First-principles data

When Nb3CuAg (I4mm) is calculated with HISS, the volume per atom is 16.6 Å3/atom. When cubic Al2 Hg1 (Fm3̄m) (on the lattice of AuAl2) is calculated with LDA, the mean density of states in a window of roughly ±0.2 eV centred on E_F is 0.235 states/eV per atom and the Fermi-surface average of v_F is 8.899 10⁵ m/s.